Relaxed structures from a DFT study of Ca on Ga's site at the perfect basal screw dislocation in GaN (P63mc)

They can include metastable forms and reference structures, such as a clean host or a free molecule. Learned potentials proposed many of the starting structures, and made any amorphous part.

The defect in the dipole's cell (CaGa287N288, charge -1), relaxed in r2SCAN:
576
Lattice="16.6421 -15.5336 1.5917 16.5744 15.5336 -1.592 0 0 12.7345" pbc="T T T"
N 23.291 7.443 -0.684
Ga 10.359 8.081 -0.625
N 12.194 7.448 -0.474
Ga 21.447 8.086 -0.514
N 21.445 10.045 -0.495
Ga 12.212 10.665 -0.487
N 21.435 4.875 -0.408
Ga 12.216 5.496 -0.418
N 18.026 7.368 -0.413
Ca 15.905 8.032 -0.396
N 15.902 10.275 -0.401
Ga 17.747 10.715 -0.397
N 15.907 4.912 -0.315
Ga 17.798 5.492 -0.33
N 17.764 12.675 -0.32
Ga 15.896 13.241 -0.3
N 12.195 2.243 -0.188
Ga 21.402 2.926 -0.247
N 17.722 2.276 -0.137
Ga 15.893 2.948 -0.148
N 15.928 -0.324 0.137
Ga 17.753 0.332 0.111
N 21.447 -0.325 0.202
Ga 12.239 0.308 0.18
N 3.861 2.28 0.21
Ga 29.744 2.912 0.193
N 17.767 -2.908 0.324
Ga 15.929 -2.27 0.3
Ga 23.252 0.35 0.276
N 26.001 2.25 0.349
N 12.249 -2.921 0.39
Ga 21.46 -2.273 0.419
N 10.428 -0.331 0.38
Ga 10.415 -2.272 0.534
N 23.295 -2.894 0.629
Ga 7.608 2.904 0.564
N 7.604 4.852 0.613
Ga 26.055 5.491 0.63
N 10.409 -5.5 0.655
Ga 23.303 -4.848 0.656
N 27.004 -5.497 0.941
Ga 6.705 -4.849 0.94
Ga 24.214 8.085 0.888
N 6.697 -2.893 0.966
Ga 24.218 2.904 1.033
N 24.227 4.852 0.984
Ga 9.437 5.49 0.966
N 9.413 7.443 0.952
Ga 27.019 -2.269 1.062
N 20.574 7.462 1.123
N 13.129 10.036 1.114
Ga 20.512 10.68 1.116
N 28.85 -2.913 1.203
Ga 4.858 -2.269 1.175
N 27.034 -0.322 1.217
N 9.389 2.243 1.242
N 13.117 4.828 1.2
Ga 20.512 5.518 1.192
Ga 13.098 8.075 1.166
Ga 18.724 8.086 1.18
N 18.678 10.049 1.187
Ga 14.972 10.709 1.194
Ga 6.646 0.351 1.318
N 18.685 4.847 1.289
Ga 14.952 5.485 1.308
N 14.961 12.666 1.299
Ga 18.668 13.279 1.282
N 4.84 -0.315 1.39
Ga 28.844 0.324 1.412
N 20.476 2.265 1.387
Ga 13.125 2.898 1.396
Ga 18.651 2.912 1.439
N 14.828 7.365 1.426
N 32.536 -0.319 1.455
Ga 1.146 0.324 1.48
N 14.968 2.27 1.457
N 15.001 -13.261 1.724
N 18.686 -0.321 1.728
Ga 15.001 0.324 1.708
Ga 20.51 0.335 1.745
Ga 18.679 -12.612 1.753
N 13.177 -0.328 1.788
N 28.811 2.27 1.776
Ga 4.794 2.928 1.841
N 18.695 -10.66 1.912
Ga 15.016 -10.032 1.921
N 15.009 -2.914 1.907
Ga 18.691 -2.268 1.907
Ga 26.985 2.909 1.943
N 13.182 -10.673 1.987
Ga 20.531 -10.021 1.999
N 15.01 -8.082 1.993
Ga 18.691 -7.44 2.009
N 18.694 -5.49 2
Ga 15.01 -4.861 1.994
N 20.527 -2.904 2.012
Ga 13.173 -2.274 1.956
N 24.292 -0.313 2.019
Ga 9.446 0.318 1.961
N 6.588 2.243 2.027
N 20.528 -8.073 2.096
Ga 13.171 -7.449 2.062
N 13.174 -5.501 2.076
Ga 20.534 -4.855 2.073
N 9.477 -8.091 2.237
N 9.468 -2.909 2.168
Ga 24.245 -2.256 2.231
N 27 4.852 2.181
Ga 6.658 5.49 2.194
Ga 24.226 -7.448 2.302
N 24.233 -5.492 2.27
Ga 9.477 -4.858 2.26
N 7.642 -5.492 2.51
Ga 26.075 -4.856 2.518
Ga 7.644 -2.256 2.547
N 23.302 7.443 2.509
N 26.065 -2.903 2.611
N 10.372 4.846 2.6
Ga 23.28 5.49 2.588
Ga 10.329 8.086 2.569
N 12.139 7.448 2.74
Ga 21.468 8.097 2.687
N 21.451 10.052 2.695
Ga 12.204 10.668 2.696
N 3.933 -2.897 2.77
Ga 29.771 -2.261 2.825
N 7.689 -0.312 2.757
Ga 26.052 0.319 2.817
N 23.201 2.24 2.755
Ga 10.374 2.906 2.833
N 21.443 4.872 2.782
Ga 12.208 5.502 2.765
N 17.742 7.459 2.772
Ga 15.876 8.082 2.822
N 15.9 10.045 2.785
Ga 17.739 10.677 2.781
Ga 21.405 2.925 2.938
N 15.915 4.836 2.889
Ga 17.741 5.507 2.855
N 17.737 12.637 2.861
Ga 15.896 13.277 2.891
N 29.776 -0.309 2.99
Ga 3.904 0.343 3.032
N 12.198 2.253 3.002
Ga 15.896 2.903 3.044
N 2.082 -0.302 3.051
Ga 31.609 0.318 3.062
N 17.728 2.259 3.051
N 17.757 -13.257 3.322
Ga 15.925 -12.62 3.33
N 15.927 -0.324 3.32
Ga 17.758 0.321 3.297
N 21.445 -0.323 3.387
Ga 12.24 0.314 3.366
N 3.861 2.279 3.393
Ga 29.744 2.911 3.378
N 15.938 -10.669 3.499
Ga 17.772 -10.026 3.51
N 17.768 -2.906 3.507
Ga 15.929 -2.27 3.482
Ga 23.251 0.35 3.46
N 26.002 2.249 3.533
N 21.458 -10.655 3.593
Ga 12.256 -10.035 3.603
N 17.769 -8.076 3.593
Ga 15.931 -7.444 3.585
N 15.933 -5.495 3.587
Ga 17.771 -4.855 3.582
N 12.248 -2.921 3.574
Ga 21.459 -2.272 3.603
N 10.43 -0.328 3.563
N 12.247 -8.085 3.661
Ga 21.458 -7.442 3.702
N 21.463 -5.49 3.681
Ga 12.247 -4.867 3.673
Ga 10.416 -2.27 3.718
Ga 7.606 2.903 3.747
Ga 10.407 -7.451 3.815
N 10.41 -5.5 3.839
Ga 23.303 -4.848 3.84
N 23.294 -2.893 3.813
N 7.601 4.851 3.797
Ga 26.058 5.49 3.815
N 23.29 -8.09 3.873
N 26.997 -5.494 4.126
Ga 6.71 -4.845 4.125
N 9.397 7.442 4.145
Ga 24.222 8.087 4.076
N 6.7 -2.89 4.151
Ga 27.016 -2.268 4.246
Ga 24.22 2.903 4.217
N 24.231 4.851 4.169
Ga 9.433 5.491 4.15
N 20.513 7.462 4.278
Ga 13.128 8.078 4.307
N 13.134 10.034 4.293
Ga 20.508 10.681 4.298
N 28.845 -2.914 4.389
Ga 4.86 -2.269 4.36
N 27.034 -0.322 4.401
N 9.388 2.244 4.427
N 13.144 4.857 4.381
Ga 20.505 5.513 4.37
N 14.969 7.451 4.42
Ga 18.666 8.094 4.356
N 18.671 10.049 4.369
Ga 14.975 10.677 4.374
Ga 6.647 0.351 4.503
N 18.671 4.87 4.457
Ga 14.984 5.505 4.452
N 14.972 12.631 4.464
Ga 18.659 13.268 4.46
N 4.841 -0.316 4.575
N 32.538 -0.304 4.644
Ga 28.846 0.32 4.597
N 14.965 2.259 4.647
N 20.471 2.271 4.57
Ga 13.135 2.912 4.58
Ga 18.646 2.922 4.617
Ga 1.15 0.334 4.666
N 15.002 -13.261 4.907
Ga 18.678 -12.612 4.935
N 18.686 -0.323 4.914
Ga 15 0.317 4.896
Ga 20.509 0.338 4.929
N 13.175 -0.33 4.973
N 28.812 2.266 4.961
Ga 4.792 2.927 5.025
N 18.694 -10.66 5.096
Ga 15.016 -10.032 5.104
N 15.009 -2.914 5.09
Ga 13.172 -2.275 5.139
Ga 18.691 -2.269 5.092
Ga 9.447 0.319 5.146
Ga 26.987 2.907 5.127
N 13.182 -10.674 5.171
Ga 20.53 -10.021 5.183
N 15.011 -8.082 5.177
Ga 13.173 -7.449 5.245
Ga 18.69 -7.44 5.192
N 18.694 -5.491 5.183
Ga 15.01 -4.861 5.178
N 20.527 -2.904 5.195
N 24.292 -0.312 5.203
N 6.587 2.242 5.211
N 20.526 -8.073 5.279
N 13.174 -5.502 5.26
Ga 20.534 -4.855 5.256
N 9.482 -8.092 5.423
Ga 9.48 -4.856 5.444
N 9.469 -2.907 5.352
Ga 24.243 -2.255 5.415
N 27.002 4.85 5.365
Ga 6.655 5.489 5.378
Ga 24.215 -7.447 5.49
N 24.23 -5.492 5.455
N 7.645 -5.491 5.695
Ga 26.071 -4.854 5.705
Ga 7.646 -2.255 5.732
N 23.28 7.445 5.682
Ga 10.353 8.082 5.739
N 26.063 -2.903 5.796
N 10.381 4.849 5.781
Ga 23.277 5.49 5.769
N 7.69 -0.311 5.942
N 23.199 2.241 5.938
Ga 12.217 5.501 5.949
N 12.188 7.449 5.89
Ga 21.438 8.093 5.853
N 21.444 10.048 5.873
Ga 12.207 10.665 5.879
N 3.927 -2.897 5.951
Ga 29.776 -2.272 6.005
Ga 26.051 0.319 6.001
Ga 10.376 2.907 6.015
N 21.438 4.875 5.96
Ga 17.741 5.509 6.041
N 17.748 7.46 5.959
Ga 15.903 8.099 5.968
N 15.904 10.052 5.965
Ga 17.742 10.682 5.97
N 17.738 12.637 6.045
Ga 21.403 2.927 6.121
N 15.908 4.856 6.054
Ga 15.895 13.267 6.068
N 2.079 -0.311 6.231
N 29.782 -0.319 6.173
Ga 3.903 0.34 6.215
Ga 31.607 0.325 6.25
N 12.201 2.259 6.182
N 17.725 2.268 6.231
Ga 15.892 2.913 6.222
N 17.758 -13.253 6.507
Ga 15.925 -12.619 6.514
N 15.93 -0.327 6.504
Ga 12.241 0.317 6.549
Ga 17.757 0.325 6.479
N 21.445 -0.322 6.569
Ga 23.251 0.35 6.643
N 3.859 2.277 6.577
Ga 29.743 2.913 6.562
N 15.937 -10.668 6.683
Ga 17.772 -10.026 6.693
N 17.768 -2.909 6.691
Ga 15.93 -2.272 6.667
N 10.431 -0.326 6.747
N 26.002 2.248 6.716
N 21.455 -10.657 6.777
Ga 12.257 -10.035 6.787
N 12.25 -8.085 6.845
N 17.769 -8.077 6.778
Ga 15.931 -7.445 6.769
N 15.933 -5.496 6.771
Ga 17.771 -4.857 6.766
N 12.249 -2.923 6.757
Ga 21.458 -2.271 6.786
Ga 21.452 -7.442 6.887
N 21.461 -5.49 6.865
Ga 12.249 -4.868 6.857
Ga 10.417 -2.269 6.902
Ga 7.607 2.903 6.93
Ga 10.411 -7.451 6.999
N 10.412 -5.5 7.023
Ga 23.3 -4.847 7.024
N 23.292 -2.892 6.996
N 7.603 4.851 6.978
Ga 26.057 5.489 6.996
N 23.281 -8.091 7.058
Ga 24.216 8.086 7.249
N 27.003 -5.497 7.307
Ga 6.706 -4.847 7.307
N 6.696 -2.891 7.333
N 24.229 4.851 7.349
Ga 9.436 5.49 7.331
N 9.403 7.442 7.309
Ga 27.018 -2.268 7.428
Ga 24.219 2.903 7.4
Ga 4.857 -2.269 7.543
N 14.968 7.452 7.517
N 20.513 7.462 7.456
Ga 13.127 8.08 7.487
Ga 18.666 8.094 7.548
N 13.133 10.036 7.477
Ga 20.508 10.681 7.481
N 28.849 -2.917 7.57
N 27.036 -0.322 7.584
N 9.388 2.244 7.607
N 13.144 4.857 7.566
N 18.671 4.869 7.636
Ga 14.984 5.507 7.63
Ga 20.505 5.513 7.553
N 18.67 10.049 7.554
Ga 14.975 10.677 7.56
N 14.972 12.632 7.641
Ga 18.66 13.268 7.646
Ga 6.646 0.351 7.686
N 4.841 -0.316 7.757
N 32.536 -0.312 7.823
Ga 1.149 0.329 7.848
Ga 28.847 0.318 7.779
N 14.964 2.256 7.824
N 20.47 2.27 7.753
Ga 13.135 2.912 7.765
Ga 18.646 2.922 7.8
N 15.001 -13.259 8.092
Ga 18.679 -12.611 8.12
N 18.687 -0.325 8.094
Ga 14.999 0.315 8.077
Ga 20.508 0.337 8.112
N 28.811 2.265 8.143
N 13.175 -0.332 8.154
Ga 4.793 2.927 8.208
N 18.694 -10.66 8.28
Ga 15.016 -10.032 8.288
N 15.01 -2.914 8.275
Ga 13.172 -2.277 8.322
Ga 18.691 -2.271 8.274
Ga 9.447 0.319 8.329
Ga 26.986 2.908 8.311
N 13.183 -10.673 8.355
Ga 20.53 -10.021 8.367
N 15.011 -8.082 8.361
Ga 13.173 -7.449 8.43
Ga 18.689 -7.44 8.377
N 13.175 -5.501 8.444
N 18.693 -5.49 8.368
Ga 15.011 -4.861 8.362
Ga 20.534 -4.856 8.441
N 20.527 -2.905 8.379
N 24.293 -0.312 8.385
N 6.588 2.242 8.394
N 20.525 -8.073 8.465
N 9.468 -2.907 8.534
N 27 4.851 8.548
N 9.478 -8.092 8.601
N 24.231 -5.492 8.636
Ga 9.478 -4.857 8.626
Ga 24.244 -2.256 8.598
Ga 6.659 5.49 8.561
Ga 24.219 -7.448 8.665
N 7.644 -5.492 8.875
Ga 26.072 -4.854 8.885
Ga 7.645 -2.255 8.913
Ga 23.278 5.489 8.95
N 23.296 7.442 8.857
Ga 10.333 8.086 8.912
N 26.063 -2.903 8.976
N 10.375 4.845 8.961
N 12.146 7.449 9.042
Ga 21.462 8.095 9.021
N 3.926 -2.897 9.134
N 7.69 -0.311 9.124
N 23.201 2.24 9.12
N 21.442 4.871 9.138
Ga 12.21 5.503 9.131
N 17.741 7.458 9.145
Ga 15.875 8.082 9.116
N 15.898 10.045 9.146
N 21.449 10.05 9.051
Ga 12.203 10.669 9.062
Ga 29.776 -2.271 9.189
Ga 26.052 0.32 9.184
Ga 10.376 2.905 9.198
N 15.917 4.833 9.217
Ga 17.741 5.505 9.226
Ga 17.737 10.677 9.16
N 17.736 12.637 9.229
Ga 15.896 13.281 9.245
Ga 21.404 2.924 9.304
N 2.08 -0.311 9.413
N 29.782 -0.318 9.356
Ga 3.903 0.341 9.398
Ga 31.607 0.327 9.431
N 12.198 2.248 9.359
N 17.726 2.254 9.408
Ga 15.896 2.901 9.398
N 17.757 -13.256 9.69
Ga 15.925 -12.617 9.698
N 15.926 -0.324 9.689
Ga 12.241 0.31 9.73
Ga 17.757 0.318 9.661
Ga 29.742 2.915 9.744
N 21.446 -0.325 9.752
Ga 23.251 0.349 9.826
N 3.859 2.277 9.76
N 15.938 -10.667 9.867
Ga 17.772 -10.025 9.877
N 12.248 -2.923 9.941
N 17.767 -2.906 9.876
Ga 15.928 -2.27 9.852
N 10.43 -0.329 9.93
N 26.001 2.25 9.899
N 21.458 -10.656 9.96
Ga 12.255 -10.034 9.97
N 12.246 -8.084 10.028
N 17.769 -8.076 9.962
Ga 15.931 -7.444 9.953
N 15.933 -5.495 9.956
N 21.463 -5.49 10.049
Ga 12.247 -4.868 10.041
Ga 17.771 -4.855 9.951
Ga 21.46 -2.273 9.97
Ga 21.458 -7.442 10.07
Ga 10.415 -2.271 10.085
Ga 7.608 2.904 10.114
N 23.291 -8.09 10.241
Ga 10.405 -7.452 10.181
N 10.409 -5.5 10.205
Ga 23.304 -4.848 10.208
N 23.295 -2.894 10.18
N 7.604 4.853 10.163
Ga 26.055 5.49 10.181
Ga 24.212 8.084 10.436
N 26.997 -5.493 10.488
Ga 6.709 -4.846 10.489
N 6.698 -2.89 10.515
N 24.227 4.852 10.534
Ga 9.438 5.49 10.515
N 9.414 7.443 10.503
N 14.831 7.36 10.514
Ga 27.015 -2.268 10.61
Ga 24.218 2.903 10.584
N 20.566 7.459 10.614
Ga 13.096 8.078 10.635
N 28.843 -2.913 10.75
Ga 4.86 -2.269 10.725
N 13.117 4.828 10.746
Ga 20.508 5.514 10.731
Ga 18.722 8.086 10.72
N 13.128 10.04 10.656
N 18.677 10.049 10.734
Ga 14.971 10.711 10.74
Ga 20.511 10.681 10.663
N 27.034 -0.321 10.766
N 9.389 2.243 10.792
N 18.685 4.837 10.798
Ga 14.952 5.486 10.769
N 14.957 12.671 10.805
Ga 18.667 13.282 10.824
N 4.842 -0.315 10.94
Ga 6.647 0.352 10.869
N 20.476 2.263 10.937
Ga 13.125 2.898 10.947
N 32.54 -0.301 11.002
Ga 1.151 0.337 11.029
Ga 28.846 0.323 10.962
N 14.969 2.271 11.015
Ga 18.65 2.906 10.975
N 15 -13.256 11.273
Ga 18.679 -12.609 11.303
N 13.178 -0.329 11.338
N 18.685 -0.32 11.282
Ga 15.002 0.326 11.265
Ga 20.511 0.334 11.297
N 28.811 2.269 11.325
Ga 4.794 2.928 11.392
N 13.182 -10.672 11.538
N 18.696 -10.659 11.463
Ga 15.016 -10.031 11.472
N 15.01 -8.081 11.545
Ga 15.01 -4.861 11.546
N 15.01 -2.915 11.459
Ga 13.173 -2.275 11.506
Ga 18.69 -2.268 11.46
Ga 9.446 0.318 11.513
Ga 26.985 2.909 11.494
Ga 20.532 -10.02 11.55
N 20.528 -8.072 11.647
Ga 13.171 -7.449 11.613
Ga 18.691 -7.44 11.56
N 13.174 -5.501 11.627
N 18.694 -5.49 11.551
Ga 20.534 -4.855 11.624
N 20.527 -2.905 11.562
N 24.293 -0.312 11.569
N 6.588 2.243 11.578
N 9.467 -2.909 11.718
N 26.999 4.852 11.732
Ga 6.659 5.49 11.745
N 9.476 -8.091 11.787
N 24.233 -5.493 11.821
Ga 9.476 -4.859 11.81
Ga 24.245 -2.256 11.782
Ga 24.226 -7.448 11.855
N 7.642 -5.493 12.059
Ga 26.075 -4.856 12.071
Ga 7.644 -2.256 12.098
N 10.376 4.848 12.149
Ga 23.275 5.49 12.136
N 26.065 -2.903 12.162
N 3.932 -2.896 12.315
N 7.689 -0.312 12.308
N 23.2 2.241 12.305
Ga 29.768 -2.258 12.369
Ga 26.052 0.319 12.368
Ga 10.375 2.906 12.382
N 29.776 -0.308 12.54
N 2.083 -0.299 12.592
Ga 3.905 0.344 12.581
Ga 31.609 0.317 12.618
N 17.757 -13.25 12.872
Ga 15.924 -12.618 12.882
N 15.937 -10.667 13.05
N 21.458 -10.655 13.143
Ga 17.772 -10.026 13.061
N 17.769 -8.076 13.145
Ga 15.931 -7.444 13.136
N 15.933 -5.496 13.139
Ga 17.771 -4.856 13.134
Ga 12.255 -10.034 13.154
N 12.246 -8.084 13.212
N 21.463 -5.49 13.232
Ga 12.247 -4.867 13.225
Ga 21.458 -7.442 13.254
N 23.291 -8.09 13.424
Ga 10.405 -7.452 13.365
